compound  symmetry  method  theoretical bandgap energy [eV]
PuBe4H12 (plutonium beryllium hydride)  Im-3  DFT (r2SCAN)  2.3